Simulation summary

At the DFT-HSE06 level, the La₃Pt₂CuIn₃ (101̄0) surface (P6̄2m, no. 189) (t_film = 20.0 Å) shows a work function of 2.75 eV.

At the DFT-PBEsol level, the (10-10) surface of Sc3Pt2 (P-3m1) (7.9 Å film) shows a surface energy of 1.80 J/m².

At the DFT-HSE06 level, Zr3Ru3Ge2Si (P-62m) shows a volume of 16.0 Å³ per atom.

At the DFT-HSE06 level, Ta3NbW5 (Imm2) shows a formation energy of -0.06 eV per atom.